Calculated properties

[r²SCAN] InGaZnO4 in a low-density amorphous state at 4.75 g/cm³, O atom (bonded to 2 In and 1 Ga; 2.80 Å from the defect) at an O vacancy (charge 0; the missing O was bonded to 2 In and 1 Zn; nearest metals Zn at 1.6 Å, In at 1.9 Å, In at 2.5 Å, Ga at 3.0 Å and Ga at 3.5 Å) (remark: such values missed their lab check; a learned potential made the glass): quadrupole coupling C_Q of ¹⁷O = 5.85 MHz, field-gradient asymmetry η = 0.11